Relaxed structures from a DFT study of CH3CHCH adsorbed on Si/Ti-terminated Ti5Si3(0001)

They can include metastable forms and reference structures, such as a clean host or a free molecule. Learned potentials proposed many of the starting structures, and made any amorphous part.

A slab (C3H5Si36Ti54, net moment 2.3 μB), relaxed in rev-vdW-DF2 with the first 48 atoms held:
98
Lattice="12.894 0 0 -6.447 11.1665 0 0 0 25" pbc="T T F"
Si 6.447 0.807 6
Si 2.525 1.458 6
Si 10.369 1.458 6
Ti 0 1.858 6
Ti 4.838 2.793 6
Ti 8.056 2.793 6
Si 0 4.529 6
Si 3.922 5.18 6
Si 8.972 5.18 6
Ti 6.447 5.58 6
Ti -1.609 6.515 6
Ti 1.609 6.515 6
Si 6.447 8.251 6
Si -2.525 8.902 6
Si 2.525 8.902 6
Ti 0 9.303 6
Ti -4.838 10.237 6
Ti 4.838 10.237 6
Ti 4.298 0 7.276
Ti 8.596 0 7.276
Ti -2.149 3.722 7.276
Ti 2.149 3.722 7.276
Ti -4.298 7.444 7.276
Ti 4.298 7.444 7.276
Ti 1.609 0.929 8.552
Ti 11.285 0.929 8.552
Ti 6.447 1.864 8.552
Si 3.922 2.264 8.552
Si 8.972 2.264 8.552
Si 0 2.915 8.552
Ti 4.838 4.651 8.552
Ti 8.056 4.651 8.552
Ti 0 5.586 8.552
Si -2.525 5.987 8.552
Si 2.525 5.987 8.552
Si 6.447 6.637 8.552
Ti -1.609 8.373 8.552
Ti 1.609 8.373 8.552
Ti 6.447 9.308 8.552
Si -3.922 9.709 8.552
Si 3.922 9.709 8.552
Si 0 10.36 8.552
Ti 4.298 0 9.829
Ti 8.596 0 9.829
Ti -2.149 3.722 9.829
Ti 2.149 3.722 9.829
Ti -4.298 7.444 9.829
Ti 4.298 7.444 9.829
Ti -4.862 10.257 11.023
Ti 4.855 10.258 11.033
Si 6.449 0.791 11.068
Si 2.557 1.474 11.124
Si 10.323 1.477 11.117
Ti -0.008 1.793 11.07
Ti 4.868 2.816 11.082
Ti 8.023 2.822 11.08
Si 0.006 4.483 11.124
Si 3.908 5.196 11.069
Si 8.997 5.199 11.08
Ti 6.451 5.554 11.086
Ti -1.585 6.539 11.087
Ti 1.592 6.536 11.084
Si 6.446 8.226 11.1
Si -2.571 8.935 11.137
Si 2.564 8.931 11.131
Ti -0.003 9.275 11.089
Ti 8.543 0.043 12.541
Ti 4.361 0.053 12.54
Ti 10.715 3.748 12.531
Ti 2.212 3.766 12.528
Ti 4.314 7.39 12.537
Ti 8.574 7.407 12.543
Ti 6.447 9.474 13.441
Ti 1.54 0.937 13.54
Ti 11.307 0.883 13.502
Ti 6.453 1.86 13.464
Si 0.032 2.977 13.506
Ti 4.828 4.676 13.466
Ti 8.076 4.674 13.47
Ti 0 5.628 13.454
Ti -1.584 8.365 13.485
Ti 1.577 8.364 13.485
Si -3.845 9.695 13.491
Si 3.858 9.674 13.505
Si 3.963 2.301 13.693
Si 8.944 2.292 13.688
Si -2.493 6.015 13.708
Si 2.487 6.02 13.725
Si 6.448 6.62 13.712
Si 0.001 10.321 13.732
C -6.404 11.103 14.72
C -0.075 1.313 15.168
H 11.736 1.721 15.25
H 6.488 10.293 15.5
H 1.728 1.678 16.327
C 0.635 1.792 16.427
H 0.428 2.854 16.624
H 0.32 1.194 17.299

A slab (C3H5Si36Ti54, net moment 0.8 μB), relaxed in rev-vdW-DF2 with the first 48 atoms held:
98
Lattice="12.894 0 0 -6.447 11.1665 0 0 0 25" pbc="T T F"
Si 6.447 0.807 6
Si 2.525 1.458 6
Si 10.369 1.458 6
Ti 0 1.858 6
Ti 4.838 2.793 6
Ti 8.056 2.793 6
Si 0 4.529 6
Si 3.922 5.18 6
Si 8.972 5.18 6
Ti 6.447 5.58 6
Ti -1.609 6.515 6
Ti 1.609 6.515 6
Si 6.447 8.251 6
Si -2.525 8.902 6
Si 2.525 8.902 6
Ti 0 9.303 6
Ti -4.838 10.237 6
Ti 4.838 10.237 6
Ti 4.298 0 7.276
Ti 8.596 0 7.276
Ti -2.149 3.722 7.276
Ti 2.149 3.722 7.276
Ti -4.298 7.444 7.276
Ti 4.298 7.444 7.276
Ti 1.609 0.929 8.552
Ti 11.285 0.929 8.552
Ti 6.447 1.864 8.552
Si 3.922 2.264 8.552
Si 8.972 2.264 8.552
Si 0 2.915 8.552
Ti 4.838 4.651 8.552
Ti 8.056 4.651 8.552
Ti 0 5.586 8.552
Si -2.525 5.987 8.552
Si 2.525 5.987 8.552
Si 6.447 6.637 8.552
Ti -1.609 8.373 8.552
Ti 1.609 8.373 8.552
Ti 6.447 9.308 8.552
Si -3.922 9.709 8.552
Si 3.922 9.709 8.552
Si 0 10.36 8.552
Ti 4.298 0 9.829
Ti 8.596 0 9.829
Ti -2.149 3.722 9.829
Ti 2.149 3.722 9.829
Ti -4.298 7.444 9.829
Ti 4.298 7.444 9.829
Ti 4.861 2.813 11.023
Ti 8.038 2.814 11.033
Si 6.448 0.781 11.101
Si 2.57 1.491 11.137
Si 10.33 1.487 11.131
Ti 0.003 1.831 11.089
Si -0.002 4.514 11.067
Si 3.889 5.197 11.126
Si 9.017 5.199 11.116
Ti 6.455 5.515 11.069
Ti -1.577 6.544 11.081
Ti 1.578 6.538 11.08
Si 6.441 8.205 11.124
Si -2.551 8.921 11.08
Si 2.539 8.918 11.068
Ti -0.005 9.276 11.086
Ti -4.862 10.261 11.086
Ti 4.856 10.259 11.086
Ti -2.095 3.766 12.541
Ti 2.084 3.773 12.54
Ti -4.266 7.468 12.53
Ti 4.236 7.492 12.529
Ti -2.127 11.129 12.543
Ti 2.135 11.112 12.538
Ti 6.447 2.031 13.442
Ti 1.583 0.92 13.484
Ti 11.317 0.92 13.485
Si 9.037 2.23 13.505
Si 3.846 2.251 13.491
Ti 8.036 4.607 13.502
Ti 4.908 4.658 13.54
Ti -0.003 5.583 13.463
Si 6.416 6.698 13.506
Ti -1.629 8.398 13.469
Ti 1.62 8.399 13.466
Ti 6.448 9.349 13.454
Si -0.001 2.877 13.734
Si -2.494 6.016 13.69
Si 2.486 6.022 13.689
Si -3.954 9.737 13.706
Si 3.962 9.743 13.729
Si 0 10.343 13.711
C 6.406 3.66 14.72
C 6.525 5.037 15.167
H 7.61 5.442 15.25
H 6.411 2.851 15.5
H 4.723 5.404 16.329
C 5.817 5.517 16.428
H 6.025 6.579 16.624
H 6.132 4.919 17.299

A slab (C3H5Si36Ti54, net moment 1.1 μB), relaxed in rev-vdW-DF2 with the first 48 atoms held:
98
Lattice="12.894 0 0 -6.447 11.1665 0 0 0 25" pbc="T T F"
Si 6.447 0.807 6
Si 2.525 1.458 6
Si 10.369 1.458 6
Ti 0 1.858 6
Ti 4.838 2.793 6
Ti 8.056 2.793 6
Si 0 4.529 6
Si 3.922 5.18 6
Si 8.972 5.18 6
Ti 6.447 5.58 6
Ti -1.609 6.515 6
Ti 1.609 6.515 6
Si 6.447 8.251 6
Si -2.525 8.902 6
Si 2.525 8.902 6
Ti 0 9.303 6
Ti -4.838 10.237 6
Ti 4.838 10.237 6
Ti 4.298 0 7.276
Ti 8.596 0 7.276
Ti -2.149 3.722 7.276
Ti 2.149 3.722 7.276
Ti -4.298 7.444 7.276
Ti 4.298 7.444 7.276
Ti 1.609 0.929 8.552
Ti 11.285 0.929 8.552
Ti 6.447 1.864 8.552
Si 3.922 2.264 8.552
Si 8.972 2.264 8.552
Si 0 2.915 8.552
Ti 4.838 4.651 8.552
Ti 8.056 4.651 8.552
Ti 0 5.586 8.552
Si -2.525 5.987 8.552
Si 2.525 5.987 8.552
Si 6.447 6.637 8.552
Ti -1.609 8.373 8.552
Ti 1.609 8.373 8.552
Ti 6.447 9.308 8.552
Si -3.922 9.709 8.552
Si 3.922 9.709 8.552
Si 0 10.36 8.552
Ti 4.298 0 9.829
Ti 8.596 0 9.829
Ti -2.149 3.722 9.829
Ti 2.149 3.722 9.829
Ti -4.298 7.444 9.829
Ti 4.298 7.444 9.829
Ti 8.032 2.821 11.011
Si -0.007 4.532 11.042
Si 6.437 0.796 11.11
Si 2.537 1.465 11.095
Si 10.319 1.492 11.142
Ti -0.017 1.841 11.093
Ti 4.819 2.811 11.084
Si 3.871 5.208 11.125
Si 9.012 5.2 11.094
Ti 6.442 5.522 11.127
Ti -1.585 6.554 11.073
Ti 1.575 6.551 11.058
Si 6.443 8.22 11.083
Si -2.558 8.93 11.098
Si 2.558 8.921 11.091
Ti -0.001 9.282 11.094
Ti -4.868 10.248 11.07
Ti 4.866 10.273 11.083
Ti 2.036 3.733 12.485
Ti -2.049 3.765 12.537
Ti 8.577 7.443 12.529
Ti 4.326 7.459 12.539
Ti 2.127 11.124 12.541
Ti -2.134 11.164 12.563
Ti 1.564 0.889 13.435
Ti 0.005 5.601 13.442
Ti 6.448 9.328 13.442
Ti 11.315 0.907 13.482
Ti 6.493 2.073 13.462
Si 9.062 2.243 13.486
Ti 4.835 4.6 13.539
Ti 8.09 4.627 13.492
Ti -1.624 8.407 13.468
Ti 1.615 8.389 13.466
Si 3.837 2.269 13.612
Si 2.503 6.008 13.607
Si -2.487 6.027 13.663
Si 6.448 6.569 13.699
Si -3.95 9.714 13.672
Si 3.954 9.722 13.693
Si 0.001 10.338 13.713
Si 0.01 2.853 13.775
H 3.988 3.373 14.789
C 6.529 3.726 14.759
C 6.484 5.123 15.006
H 6.528 1.648 15.571
C 6.513 2.727 15.9
H 6.52 5.492 16.041
H 5.6 2.824 16.509
H 7.404 2.828 16.538

A slab (C3H5Si36Ti54, net moment 2.6 μB), relaxed in rev-vdW-DF2 with the first 48 atoms held:
98
Lattice="12.894 0 0 -6.447 11.1665 0 0 0 25" pbc="T T F"
Si 6.447 0.807 6
Si 2.525 1.458 6
Si 10.369 1.458 6
Ti 0 1.858 6
Ti 4.838 2.793 6
Ti 8.056 2.793 6
Si 0 4.529 6
Si 3.922 5.18 6
Si 8.972 5.18 6
Ti 6.447 5.58 6
Ti -1.609 6.515 6
Ti 1.609 6.515 6
Si 6.447 8.251 6
Si -2.525 8.902 6
Si 2.525 8.902 6
Ti 0 9.303 6
Ti -4.838 10.237 6
Ti 4.838 10.237 6
Ti 4.298 0 7.276
Ti 8.596 0 7.276
Ti -2.149 3.722 7.276
Ti 2.149 3.722 7.276
Ti -4.298 7.444 7.276
Ti 4.298 7.444 7.276
Ti 1.609 0.929 8.552
Ti 11.285 0.929 8.552
Ti 6.447 1.864 8.552
Si 3.922 2.264 8.552
Si 8.972 2.264 8.552
Si 0 2.915 8.552
Ti 4.838 4.651 8.552
Ti 8.056 4.651 8.552
Ti 0 5.586 8.552
Si -2.525 5.987 8.552
Si 2.525 5.987 8.552
Si 6.447 6.637 8.552
Ti -1.609 8.373 8.552
Ti 1.609 8.373 8.552
Ti 6.447 9.308 8.552
Si -3.922 9.709 8.552
Si 3.922 9.709 8.552
Si 0 10.36 8.552
Ti 4.298 0 9.829
Ti 8.596 0 9.829
Ti -2.149 3.722 9.829
Ti 2.149 3.722 9.829
Ti -4.298 7.444 9.829
Ti 4.298 7.444 9.829
Ti -1.558 6.544 11.024
Ti 1.58 6.53 11.034
Ti 0 9.263 11.026
Si 6.445 0.752 11.133
Si 2.55 1.472 11.088
Si 10.345 1.47 11.08
Ti 0 1.826 11.091
Ti 4.864 2.806 11.078
Ti 8.032 2.81 11.084
Si 0.001 4.5 11.122
Si 3.881 5.202 11.126
Si 9.028 5.213 11.137
Ti 6.452 5.553 11.082
Si 6.445 8.227 11.08
Si -2.551 8.917 11.125
Si 2.553 8.918 11.089
Ti -4.867 10.256 11.093
Ti 4.864 10.254 11.084
Ti 2.12 3.689 12.547
Ti 10.774 3.668 12.536
Ti 4.321 7.481 12.536
Ti 8.56 7.5 12.537
Ti 2.199 11.165 12.534
Ti -2.202 11.156 12.551
Ti 1.494 8.294 13.436
Ti 1.628 0.948 13.479
Ti 11.27 0.928 13.469
Ti 6.447 1.893 13.475
Ti 4.866 4.633 13.468
Ti 8.031 4.636 13.476
Ti 0.013 5.669 13.524
Si -2.565 5.964 13.457
Ti 6.432 9.288 13.473
Si 0.005 10.407 13.522
Si 2.572 5.965 13.555
Ti -1.588 8.371 13.577
Si 3.95 2.281 13.684
Si 8.942 2.278 13.695
Si -0.002 2.879 13.724
Si 6.444 6.601 13.696
Si -3.971 9.733 13.736
Si 3.936 9.716 13.711
C 0.104 7.567 14.888
H 0.989 8.112 15.354
H -1.712 6.724 15.689
C -0.856 7.39 15.867
C -0.753 7.943 17.262
H 0.002 8.74 17.324
H -1.72 8.352 17.59
H -0.479 7.153 17.982

A slab (C3H5Si36Ti54, net moment 2.3 μB), relaxed in rev-vdW-DF2 with the first 48 atoms held:
98
Lattice="12.894 0 0 -6.447 11.1665 0 0 0 25" pbc="T T F"
Si 6.447 0.807 6
Si 2.525 1.458 6
Si 10.369 1.458 6
Ti 0 1.858 6
Ti 4.838 2.793 6
Ti 8.056 2.793 6
Si 0 4.529 6
Si 3.922 5.18 6
Si 8.972 5.18 6
Ti 6.447 5.58 6
Ti -1.609 6.515 6
Ti 1.609 6.515 6
Si 6.447 8.251 6
Si -2.525 8.902 6
Si 2.525 8.902 6
Ti 0 9.303 6
Ti -4.838 10.237 6
Ti 4.838 10.237 6
Ti 4.298 0 7.276
Ti 8.596 0 7.276
Ti -2.149 3.722 7.276
Ti 2.149 3.722 7.276
Ti -4.298 7.444 7.276
Ti 4.298 7.444 7.276
Ti 1.609 0.929 8.552
Ti 11.285 0.929 8.552
Ti 6.447 1.864 8.552
Si 3.922 2.264 8.552
Si 8.972 2.264 8.552
Si 0 2.915 8.552
Ti 4.838 4.651 8.552
Ti 8.056 4.651 8.552
Ti 0 5.586 8.552
Si -2.525 5.987 8.552
Si 2.525 5.987 8.552
Si 6.447 6.637 8.552
Ti -1.609 8.373 8.552
Ti 1.609 8.373 8.552
Ti 6.447 9.308 8.552
Si -3.922 9.709 8.552
Si 3.922 9.709 8.552
Si 0 10.36 8.552
Ti 4.298 0 9.829
Ti 8.596 0 9.829
Ti -2.149 3.722 9.829
Ti 2.149 3.722 9.829
Ti -4.298 7.444 9.829
Ti 4.298 7.444 9.829
Si 3.927 5.185 11.043
Ti 4.873 10.244 11.011
Si 6.446 0.769 11.089
Si 2.574 1.487 11.123
Si 10.364 1.472 11.111
Ti 0.025 1.866 11.083
Ti 4.885 2.805 11.06
Ti 8.038 2.804 11.093
Si 0.001 4.515 11.094
Si 9.011 5.194 11.097
Ti 6.468 5.54 11.074
Ti -1.585 6.536 11.072
Ti 1.602 6.538 11.092
Si 6.445 8.207 11.094
Si -2.55 8.921 11.083
Si 2.579 8.928 11.142
Ti 0.017 9.26 11.084
Ti -4.886 10.27 11.126
Ti 8.569 0.04 12.541
Ti 2.215 3.812 12.485
Ti 4.287 7.338 12.537
Ti -4.289 7.46 12.53
Ti -2.15 11.137 12.539
Ti 10.735 3.713 12.563
Ti 4.843 4.643 13.443
Ti -0.012 5.645 13.435
Ti -1.596 8.365 13.443
Ti 11.443 0.786 13.462
Ti 1.567 0.958 13.539
Ti 6.459 1.849 13.464
Ti 8.095 4.649 13.468
Ti 1.575 8.359 13.481
Ti 6.409 9.29 13.492
Si 3.858 9.642 13.487
Si 3.954 2.274 13.611
Si 0.045 2.987 13.612
Si 8.952 2.274 13.711
Si -2.505 6.01 13.677
Si 6.464 6.584 13.665
Si -3.983 9.741 13.697
Si -0.005 10.325 13.695
Si 2.466 6.01 13.773
H 0.931 2.307 14.787
C 6.411 11.094 14.758
C -5.252 10.434 15.005
H 11.067 0.984 15.57
C 12.002 0.444 15.899
H -4.948 10.22 16.04
H -0.345 1.178 16.512
H 5.186 10.79 16.533
